1. A-type Sc2O3, (0001) face, 5.5 Å thick film: r2SCAN ionization energy 7.4 eV
2. wurtzite MgO, (11-20) face, 16.5 Å thick film: LDA ionization energy 6.0 eV; vs observed: MgO (Fm-3m): ionisation energy = 6.7 eV (MIES)
3. BiSb3SeTe5, sheet: PBEsol ionization energy 5.0 eV
4. trigonal In3P2As (P3m1), (11-20) face, 6.3 Å thick film: r2SCAN ionization energy 5.3 eV
5. BaSnS2, (010)-oriented slab, thickness ~12 Å, Pb replacing the outermost Ba atoms: HSE06@PBE ionization energy 5.3 eV
6. Bi2Se3 (Pnma), (100) surface, 11.6 Å film: HSE06 ionization energy 5.6 eV
7. monoclinic ScInO3 (C2/m), (100) face, 17.3 Å thick film: LDA ionization energy 7.1 eV
8. rhombohedral ordered Cs0.5Rb0.5Cl0.5I0.5 (R3m), (11-20) face, 7.7 Å thick film: PBE ionization energy 5.0 eV
9. monoclinic InSe (C2/m), ultrathin sheet, thickness of 2 layers: PBE+D3 ionization energy 5.4 eV
10. monoclinic ordered Si0.5Ge0.5 (C2/c), (001) face, H-capped slab of thickness 5.6 Å: PBE ionization energy 5.3 eV
11. Cd3SeTe2 (P3m1), (11-20) surface, 4.6 Å film: revPBE+D3 ionization energy 5.4 eV
12. rhombohedral Sn2AsI (R-3m), (11-20) face, 4.2 Å thick film: RPBE ionization energy 4.1 eV
13. tetragonal ordered Ga0.8Al0.2P0.4As0.6 (I-4m2), (100) face, 3.9 Å thick film: LDA ionization energy 5.5 eV
14. ZnSe, (110)-oriented slab, thickness ~8 Å, Te replacing the outermost Se atoms: LDA ionization energy 5.2 eV
15. orthorhombic BN (Fmm2), ultrathin sheet, thickness of 4 layers: LDA ionization energy 6.0 eV
16. 1T-PtSe2 (P-3m1), sheet, 1 layer: vdW-DF-cx ionization energy 5.8 eV